Calculated properties

## AsCuK2 (space group #63)
r2SCAN+rVV10 results
K_0: 25 GPa

## Zr6TiNb (space group I4/mmm)
DFT (r2SCAN) results
K_0: 88 GPa

## LaPd2Zn3 (space group P6/mmm)
DFT (r2SCAN) results
K_0: 104 GPa

## AsBaSb2 (space group #12)
r2SCAN+rVV10 results
K_0: 35 GPa

## Rb3Ag4Cl9 (space group R-3m)
r2SCAN+rVV10 results
K_0: 33 GPa

## B2GeRh5 (space group #71)
DFT (r2SCAN) results
K_0: 233 GPa

## Fe9Ta2Y (space group #166)
DFT (r2SCAN) results
K_0: 165 GPa

## Al4Au3CuLa2 (space group #115)
DFT (r2SCAN) results
K_0: 101 GPa

## Au2Ga2SrZn (space group #164)
DFT (r2SCAN) results
K_0: 75 GPa

## AgCo4Se8Zn (space group #216)
DFT (r2SCAN) results
K_0: 93 GPa

## Ag7F12Sc (space group #148)
DFT (r2SCAN) results
K_0: 58 GPa

## InPtSr (space group #62)
DFT (r2SCAN) results
K_0: 70 GPa

## Zn12Zr (space group #139)
DFT (r2SCAN) results
K_0: 107 GPa

## Mg2CoGe2 (space group C2/m)
DFT (r2SCAN) results
K_0: 80 GPa

## AlAuHo (space group #62)
DFT (r2SCAN) results
K_0: 106 GPa

## O19Sr8V6 (space group #5)
r2SCAN+U results
K_0: 141 GPa

## Cu2SrZn3 (space group #191)
DFT (r2SCAN) results
K_0: 75 GPa

## TiTa4Ir5 (space group P4/mmm)
DFT (r2SCAN) results
K_0: 287 GPa

## Ba2CuO6Te (space group #2)
DFT (r2SCAN) results
K_0: 94 GPa

## Al3IrY10 (space group #194)
DFT (r2SCAN) results
K_0: 56 GPa

## Mn5Ti(PO4)6 (space group P1)
r2SCAN+U results
K_0: 131 GPa

## ordered Ta0.5Nb0.5W2 (space group #164)
DFT (r2SCAN) results
K_0: 274 GPa

## Ga6LaMn (space group #123)
DFT (r2SCAN) results
K_0: 75 GPa

## Al4CuPtSr2 (space group #38)
DFT (r2SCAN) results
K_0: 59 GPa